Compound & Case & Functional & Remark & Transition-state energy relative to the isolated neutral passivated site and gas-phase H$_2$O [eV] & Final-state energy relative to the isolated neutral passivated site and gas-phase H$_2$O [eV] \\
\hline
a Si dangling bond (backed by three O) near the interface of SiO2 on Si0.5Ge0.5(001) strained to Si & 3.6 Å into the amorphous SiO2 from interface 2, total charge 0, reaction: Si-Cl + H2O → Si-OH + HCl & r2SCAN & one path at one site in one model; not checked against measurements & 1.00 & -0.34 \\
dangling bond on a Si atom bound to one other Si and two O atoms in the vicinity of the SiO$_2$ interface on (110) Si$_{0.75}$Ge$_{0.25}$ pseudomorphic to Si & 1.4 Å into the amorphous SiO2 from interface 1, total charge 0, reaction: Si-F + H2O → Si-OH + HF & HISS & one path at one site in one model; an end point may not be fully relaxed; not checked against measurements & 1.31 & 0.26 \\